Calculated properties

* orthorhombic ordered W₀.₆Mo₀.₄Ge₀.₂Si₁.₈ (space group #42), neutral Ge_{W} center (next to 3 Ge and 7 Si), 45-atom cell, chemical potentials of the pure elements: r2SCAN energy of formation 5.60 eV
* tetragonal BaAgGa₃ (space group #107), neutral Ga_{Ag} center, 25-atom cell, chemical potentials of the pure elements: LDA (remark: doubtful: it includes the strain energy of another functional's geometry) energy of formation -0.45 eV